First-principles data

Compound & Symmetry & Functional & Result \\
\hline
RbMnCl3·2H2O & P-1 & r2SCAN+SOC & local orbital moment on Mn with [1 −0.55 0.77] as the spin quantisation axis 0.005 μB; local orbital moment on Mn with [0.35 1 0.74] as the spin quantisation axis 0.003 μB \\
Rb3Na2InF9 & P-3m1 & hybrid DFT (HSE06) & calculated energy gap 0.26 eV \\
K$_{2}$LiMnP$_{2}$ & Ibam, #72 & r2SCAN+SOC & magnetocrystalline anisotropy K 0.10 MJ/m³; magneto-crystalline anisotropy energy E$_{MCA}$ 0.091 meV per magnetic atom; anisotropy field 0.79 T; hardness parameter κ 1.08; upper limit of the energy product 22 kJ/m³ \\
AsOPuSe$_{2}$ & Pccm, #49 & DFT (r2SCAN) & distance to the convex hull 38 meV/atom \\